Computed values

PBEsol predicts that YHfPt₆ (space group P4/mmm, tetragonal) has a B_0 of 223 GPa. Experimentally, Ta (Im-3m) has a bulk modulus of 196 GPa (298 K). SevenNet-l3i5 (machine-learned potential) gives tantalum metal (space group Fd3̄m, cubic) a B_0 of 213 GPa. PET-MAD-S 1.6 (machine-learned potential) gives Hf₅Ir₄Pd (space group P4/mmm, tetragonal) a B_0 of 181 GPa. PBEsol gives Co₇Ga₃ (space group C2/m, monoclinic) a B_0 of 206 GPa. PBEsol gives CdHgSe₂ (space group I4̄2d, tetragonal) a B_0 of 52 GPa. PET-MAD-S 1.6+D3(BJ) (machine-learned potential) predicts that Hg₂SnSiP₄ (space group Aem2, orthorhombic) has a B_0 of 71 GPa. PET-MAD-S 1.6 (machine-learned potential) predicts that Cs₂PdH₆ (space group Fm3̄m, cubic) has a B_0 of 12 GPa. r2SCAN gives Cu₂CdIn₂Se₅ (space group Cm, monoclinic) a B_0 of 59 GPa. PET-OMat-S (machine-learned potential) predicts that PuMg₂ (space group Fd3̄m, cubic) has a B_0 of 37 GPa. PBEsol gives Ta₄VFe₅ (space group P4/mmm, tetragonal) a B_0 of 238 GPa. PET-MAD-S 1.6 (machine-learned potential) gives cubic perovskite BaNbO3 (space group Pm-3m) a B_0 of 170 GPa. PBEsol predicts that CsScS2 (space group P63/mmc) has a B_0 of 51 GPa. HSE06 predicts that TaPtNi₂ (space group P4/mmm, tetragonal) has a B_0 of 255 GPa. PBEsol gives Ti2CdCl4 (space group C2/m) a B_0 of 19 GPa. MACE-MPA-0 (machine-learned potential) predicts that CrIr₂ (space group Cm, monoclinic) has a B_0 of 296 GPa. SevenNet-0 (machine-learned potential) predicts that Ni₄Sn₃Sb (space group Cm, monoclinic) has a B_0 of 113 GPa. PBEsol predicts that ScAuPd₄ (space group F4̄3m, cubic) (on the lattice of ErAuPd4) has a B_0 of 136 GPa. r2SCAN gives Ru₃Ga₂B₂ (space group Cmmm, orthorhombic) a B_0 of 244 GPa. PET-OMat-S (machine-learned potential) predicts that LaAg₄Al₃ (space group R3̄m, rhombohedral) has a B_0 of 76 GPa. WC gives RuH3 (space group Pm-3m) a B_0 of 243 GPa. PBEsol predicts that ScPdAs2 (space group P4/nmm) has a B_0 of 106 GPa. SevenNet-l3i5 (machine-learned potential) predicts that PtAu15 (space group P-6m2) has a B_0 of 146 GPa. MACE-MPA-0 (machine-learned potential) predicts that V₃IrNi₃Si₅ (space group R3m, rhombohedral) has a B_0 of 134 GPa. r2SCAN gives NbB2 (space group P63/mmc) a B_0 of 275 GPa.